Simulation summary

## H$_2$O + SiH$_2$(SiH$_3$)$_2$ → SiH(OH)(SiH$_3$)$_2$ + H$_2$ (in water), pure water as a continuum only, non-dissociated solutes at 1 mol/L
ωB97M-V/C-PCM//B3LYP-D4 results
remark: checked against only a few measurements
ΔG$_{rxn}$ at 25 °C: -48.6 kJ mol⁻¹

## H$_2$O$_2$ + GeH$_2$(SiH$_3$)$_2$ → H$_2$O + GeH$_2$(SiH$_3$)(OSiH$_3$) (in water), pure water as a continuum only, non-dissociated solutes at 1 mol/L
ωB97M-V/SMD//B3LYP-D4 results
remark: checked against only a few measurements
ΔG$_{rxn}$ at 25 °C: -418.4 kJ mol⁻¹
Δ$_r$E (electronic): -433.1 kJ mol⁻¹

## aqueous reaction HF + H16Si10 (SMILES [SiH2]1[SiH]2[SiH2][SiH]3[SiH2][SiH]1[SiH2][SiH]([SiH2]2)[SiH2]3) → H15FSi10 (SMILES F[Si]12[SiH2][SiH]3[SiH2][SiH]([SiH2][SiH]([SiH2]3)[SiH2]1)[SiH2]2) + H2, pure water as a continuum only, non-dissociated solutes at 1 mol/L
r²SCAN-D4/SMD//B3LYP-D4 results
remark: checked against only a few measurements; the continuum hydrates HF too weakly
ΔG$_{rxn}$ at 25 °C: -75.1 kJ mol⁻¹

## H$_3$PO$_4$ + Ti(OH)$_3$(OTi(OH)$_3$) → Ti(OH)$_3$(OP(O)(OH)$_2$) + Ti(OH)$_4$ (aqueous phase), pure water as a continuum only, non-dissociated solutes at 1 mol/L
PBE0-D3(BJ)/SMD//B3LYP-D4 results
remark: checked against only a few measurements
ΔG$_{rxn}$ at 25 °C: 0.1 kJ mol⁻¹

## H$_2$O$_2$ + SiH(SiH$_3$)$_3$ → H$_2$O + SiH(SiH$_3$)$_2$(OSiH$_3$) (in water), pure water as a continuum only, non-dissociated solutes at 1 mol/L
r²SCAN-D4/SMD//B3LYP-D4 results
remark: checked against only a few measurements
ΔG$_{rxn}$ at 25 °C: -464.6 kJ mol⁻¹

## HCl + Ge(OH)$_3$(NH$_2$) → NH$_3$ + GeCl(OH)$_3$ (in water), pure water as a continuum only, non-dissociated solutes at 1 mol/L
DLPNO-CCSD(T)/CBS//B3LYP-D4 plus ωB97M-V/SMD solvation results
remark: checked against only a few measurements
ΔG$_{rxn}$ at 25 °C: -46.3 kJ mol⁻¹

## SiF$_3$(CH$_3$) + H$_2$O$_2$ → SiF$_3$(OCH$_3$) + H$_2$O (in water), pure water as a continuum only, non-dissociated solutes at 1 mol/L
DLPNO-CCSD(T)/CBS//B3LYP-D4 plus ωB97M-V/SMD solvation results
remark: checked against only a few measurements
ΔG$_{rxn}$ at 25 °C: -318.5 kJ mol⁻¹

## reaction H$_2$O + Ti(OH)$_3$(OSi(OH)$_3$) → Si(OH)$_4$ + Ti(OH)$_4$ in aqueous solution, pure water as a continuum only, non-dissociated solutes at 1 mol/L
DLPNO-CCSD(T)/CBS//B3LYP-D4 plus ωB97M-V/SMD solvation results
remark: checked against only a few measurements
ΔG$_{rxn}$ at 25 °C: 8.7 kJ mol⁻¹

## Si(OH)(NH$_2$)$_3$ + H$_2$O → NH$_3$ + Si(OH)$_2$(NH$_2$)$_2$ (in water), pure water as a continuum only, non-dissociated solutes at 1 mol/L
DLPNO-CCSD(T)/CBS//B3LYP-D4 plus ωB97M-V/SMD solvation results
remark: checked against only a few measurements
ΔG$_{rxn}$ at 25 °C: -50.1 kJ mol⁻¹

## Si(NH$_2$)$_3$(NHBH$_2$) + H$_2$O → BH$_2$(NH$_2$) + Si(OH)(NH$_2$)$_3$ (in water), pure water as a continuum only, non-dissociated solutes at 1 mol/L
PBE0-D3(BJ)/SMD//B3LYP-D4 results
remark: checked against only a few measurements
ΔG$_{rxn}$ at 25 °C: -55.0 kJ mol⁻¹

## the aqueous reaction H2O2 + Zr(OH)3(OZr(OH)3) → Zr(OH)3(OOH) + Zr(OH)4, undissociated molecules at 1 mol/L in pure water, no explicit solvent
ωB97M-V/C-PCM//B3LYP-D4 results
remark: checked against only a few measurements
ΔG$_{rxn}$ at 25 °C: -3.9 kJ mol⁻¹

## reaction SiF(NH$_2$)$_2$(NHSiH$_3$) + H$_2$SO$_4$ → SiH$_3$(NH$_2$) + SiF(NH$_2$)$_2$(OS(O)$_2$(OH)) in water, pure water as a continuum only, non-dissociated solutes at 1 mol/L
r²SCAN-D4/SMD//B3LYP-D4 results
remark: checked against only a few measurements
ΔG$_{rxn}$ at 25 °C: -86.1 kJ mol⁻¹